Calculated properties

HSE06 run on NiF2 in Pbcn finished: largest atomic moment = 1.76 μB, magnetisation = 0.00 T, lead of parallel spins over the best other order = -17 meV per magnetic atom [lab value: NiF2 (tetragonal, P42/mnm): ordered moment 2 μB (for Ni, 23 K)]
HSE06, on the structure from r2SCAN+U, of the electrons alone, at long wavelengths run on FeTi6SbO16 in P2 finished: birefringence = 0.114, refractive index = 2.366
HSE06 run on TaRuP in F-43m finished: calculated least direct gap = 2.30 eV
Boltzmann equation in r2SCAN run on K4MgBi2 in R-3m, temperature: 300 finished: mean lattice thermal conductivity in r2SCAN at 300 K = 0.82 W/(m K), lattice thermal conductivity in its worst direction at 300 K by the Boltzmann equation in r2SCAN = 0.72 W/(m K), ratio of the best direction's lattice thermal conductivity to the worst's at 300 K by the Boltzmann equation in r2SCAN = 1.20, mean width of the phonons, as a share of their frequency, at 300 K by the Boltzmann equation in r2SCAN = 4.72 %, share of the lattice thermal conductivity that is tunnelling between modes at 300 K by the Boltzmann equation in r2SCAN = 9.23 %
r2SCAN run on NaTaO2 in P-6m2 finished: formation energy = -2.4 eV per atom
r2SCAN run on NaScS2 in R-3m finished: density = 2.73 g/cm³, energy above competing phases = -168 meV/atom, cohesive energy = 4.77 eV/atom
r2SCAN+rVV10 run on ordered Mg0.5Cd0.5HfN2 in R3m finished: net magnetic moment = 0.0 μB per atom
r2SCAN run on ZnMnS2 in Pna21, (210) surface finished: surface energy = 0.5 J/m²
Boltzmann equation in r2SCAN+rVV10 run on CsRb4SnP3 in P21/c, temperature: 300 finished: mean lattice thermal conductivity at 300 K by the Boltzmann equation in r2SCAN = 0.30 W/(m K), lattice thermal conductivity in its worst direction at 300 K by the Boltzmann equation in r2SCAN = 0.28 W/(m K), ratio of the best direction's lattice thermal conductivity to the worst's at 300 K by the Boltzmann equation in r2SCAN = 1.18, mean width of the phonons, as a share of their frequency, in r2SCAN with dispersion forces at 300 K = 4.9 %, share of the lattice thermal conductivity that is tunnelling between modes in r2SCAN with dispersion forces at 300 K = 52 %
r2SCAN run on Y4SbTe3 in Pm-3m finished: shear modulus = 32 GPa, Young's modulus = 83 GPa
r2SCAN+U run on MgAlVO4 in Imma finished: volume = 10 Å³ per atom
r2SCAN with spin-orbit coupling run on LiAuSe in P4/nmm finished: inversion energy by r2SCAN (negative if inverted) = -0.08 eV